NEt3 adsorbed on α-cristobalite SiO2(101) with 2.4 OSiMe3 and 2.4 OH per nm², coverage 0.61 × 10¹⁴ cm⁻², molecular state by r²SCAN+rVV10 (remark: distant slab atoms move, so it may depend on the cell's size; one of several forms of this termination) → smallest H-acceptor separation among surface-donated O-H···N hydrogen bonds 1.62 Å, largest change in C-N bond length on adsorption 0.018 Å, largest change in C-H bond length on adsorption -0.016 Å